## In2Al3BN6 in P3m1
GLLB-SC results
computed band gap: 0.79 eV

## trigonal B5 Ga1 N5 P1 in P3m1
MACE-MPA-0 (machine-learned potential) results
remark: doubtful: it includes the strain energy of another functional's geometry
formation energy: -0.42 eV/atom

## W2SeTe3 in P-3m1, P-3m1 order with 5% unlike pairs
PET-OMat-S+D3(BJ) (machine-learned potential) results
volume: 23.3 Å³/atom

## trigonal Al1 Ga1 N2 in P3m1, ordered, space group P3m1, 38% unlike pairs
SevenNet-0 (machine-learned potential) results
energy relative to the P3m1 order with 25% unlike pairs: 0.614 meV/atom

## WTiV2Si4 in Pmm2, -1.5% biaxial strain in the (100) plane
DFT-PBEsol results
lattice constant a: 3.081 Å
lattice constant b: 7.691 Å
lattice constant c: 4.556 Å
density: 6.859 g/cm³
mean distance to the nearest neighbour: 2.511 Å
shortest distance from V to its first shell of neighbours: 2.475 Å

## orthorhombic Nb3 O8 V1 in Cmmm, uniaxially strained by -3% along [010]
DFT-r2SCAN results
remark: not the ground state
computed band gap: 0.00 eV

## cubic Br6 Cs2 Pb1 Sn1 in Fm3̄m, uniaxially strained by +0.8% along [001]
DFT-r2SCAN results
computed band gap: 1.30 eV

## trigonal Cu1 O2 Zn1 in P3m1, shear strain of +3.38% between the [11̄00] and [0001] directions
DFT-r2SCAN results
mean distance to the nearest neighbour: 1.943 Å
shortest distance from Zn to its first shell of neighbours: 1.941 Å
longest distance from Zn to its first shell of neighbours: 2.008 Å

## rhombohedral Cd2 S4 Se1 Zn3 in R3m, at 0.5 gigapascals
Stillinger-Weber (force field) results
volume: 22.2 Å³/atom

## In2Ga2AsSb3 in Pmm2
DFT-PBEsol results
volume: 30.0 Å³/atom

## tetragonal lead zirconate titanate 50/50 (Pb₂ZrTiO₆) in P4mm, uniaxially strained by -1% along [110]
DFT-PBEsol results
lattice constant a: 3.975 Å
lattice constant c: 8.483 Å
density: 8.048 g/cm³
mean distance to the nearest neighbour: 2.062 Å
shortest distance from Ti to its first shell of neighbours: 1.774 Å
longest distance from Ti to its first shell of neighbours: 1.774 Å

## triclinic As1 Ga2 In2 P2 Sb1 in P1
DFT-r2SCAN results
formation energy: -0.33 eV/atom